Calculations on gaseous BMe2Ph⁻ (doublet, anion of: dimethyl(phenyl)borane) with ωB97X-D3(BJ) (remark: more diffuse functions might bind the anion more) yield a charge on the B atom from Hirshfeld population analysis (HPA) of 0.04 e, a charge per CH3 ligand (Hirshfeld) of -0.19 e, a Hirshfeld charge on the phenyl ligand of -0.67 e, a Hirshfeld spin population on the B atom of 0.27, an unpaired spin population on each methyl ligand from Hirshfeld analysis of 0.05 and a stockholder spin population of the phenyl ligand of 0.62.